First-principles data

DFT (PBEsol) run on Si(111) with each topmost Si atom capped by a single OH group, band of the Mo-Cl stretch of Cl bonded to Mo (mixed with the torsion of OH bonded to Si; skeletal bend at Mo bonded to Cl and three O; one mode per cell) at the reacting site after the step O-H* + MoO2Cl2 → O-MoO2Cl* + HCl, in-plane cell area of 1.2 nm² (remark: an idealized termination; the product may have lower forms) finished: band position (harmonic approximation) = 467 1/cm
rev-vdW-DF2 run on reaction Ir(MeCp)* + O* → Ir(cyclo[C(CH2)CHCHCHCH])* + OH* on Ir(100) finished: r(C···H) of the scissile bond in the transition structure = 1.52 Å, d(H–O) at the transition state for the incipient bond = 1.12 Å, ν‡ (magnitude of the imaginary frequency, fixed slab) = 944 1/cm, transition-state net Bader charge of the adsorbate = -0.32 e, zero-point energy correction to the forward activation energy = -0.15 eV
r²SCAN ΔSCF on r²SCAN+rVV10 geometries run on clean (10-10) surface of wurtzite ZnO, C atom (in C2H5; bonded to 2 H and C, and to Zn of the surface) of the adsorbed product of the step ZnEt2 → ZnEt* + Et*, surface coverage 0.75 nm⁻² (remark: its lab check passed, but had no case like this; the product may have lower forms) finished: EB(C 1s) (adsorbate-free surface E_vac = 0, calibrated to one experimental line) = 288.19 eV
LAK on r²SCAN geometries run on non-crystalline In–Ga–Zn oxide with [In]:[Ga]:[Zn] = 3:1:2, H atom (neighbours Zn at 1.62 Å (which has 3 O), In at 2.07 Å (5 O); nearest O at 2.64 and 2.76 Å) at an O vacancy holding one H (charge -1; as H on metal; the missing O was bonded to 1 In, 1 Ga and 2 Zn; nearest metals Ga at 2.0 Å, Zn at 2.1 Å, Zn at 2.1 Å, In at 2.5 Å and Ga at 3.3 Å) (remark: such values missed their lab check, which had only other elements; a learned potential made the glass; it may ionize in a larger cell; metals trap two of the electrons, and in HSE06 such forms are almost never as stable as charge +1) finished: ²H quadrupole coupling constant C_Q = 0.069 MHz, ηQ = 0.15
DD-PBE0 on HSE06 geometries run on alpha-Al2O3 (R-3c), Ge on Al's site next to Ge on Al's site, charge -1, spin 1/2, about C1 symmetry, nucleus: O with 3 Al at 1.82 to 1.94 Å and 1 Ge at 2.04 Å, 2.04 Å from the atom with the most spin (remark: this charge is never the stable one) finished: isotropic hyperfine parameter a for ¹⁷O = -168 MHz, anisotropic part b of the ¹⁷O hyperfine interaction (A∥ = a_iso + 2b) = -26.1 MHz, quadrupolar coupling constant χ of oxygen-17 = 2.21 MHz, Voronoi atomic spin population ρ = 0.157 electrons
DFT (r2SCAN) run on Ga-Zn-O in the amorphous phase (Ga:Zn at. ratio 1:2), O atom (bonded to 1 Ga and 3 Zn; 2.65 Å from the defect) at an O vacancy holding one H (charge -1; as H on metal; the missing O was bonded to 1 Ga and 2 Zn; nearest metals Zn at 1.3 Å, Zn at 2.0 Å, Ga at 2.7 Å, Ga at 3.2 Å and Ga at 3.4 Å) (remark: not checked against measurements; a learned potential made the glass; metals trap two of the electrons, and in HSE06 such forms are almost never as stable as charge +1; without the cell's charged background, about 0.2 eV higher per unit of positive charge; with the core hole its sign may differ) finished: initial-state ΔBE(O 1s) vs. the O mean in the defect-free film = -0.63 eV, defect-induced initial-state shift in the O 1s binding energy of the same atom = -0.31 eV
r²SCAN+rVV10 with HSE06 band edges + a hydrogenic model with r²SCAN's band mass run on wurtzite CdS (P63mc), interstitial Ag (remark: a lower state may be missing; less sure for a partly filled d or f shell) finished: donor level (+1/0) above Ev = 2.20 eV, donor level (+1/0) below Ec = 0.03 eV
DFT (r2SCAN) run on non-crystalline In–Ga–Zn oxide with [In]:[Ga]:[Zn] = 1:1:4, In atom (with a share of the trapped electrons; neighbours O at 2.07, 2.12, 2.30 and 2.40 Å; nearest metal In at 2.75 Å; 2.91 Å from the defect) at interstitial H (charge -1; as a hydroxyl; nearest metals Zn at 2.5 Å, In at 2.6 Å, Zn at 2.9 Å, In at 2.9 Å and Zn at 3.4 Å) (remark: such values missed their lab check, which had only other elements; a learned potential made the glass; metals trap two of the electrons, and in HSE06 such forms are almost never as stable as charge +1; includes a lasting rearrangement of the glass) finished: indium-115 quadrupolar coupling C_Q = -331 MHz, ηQ = 0.47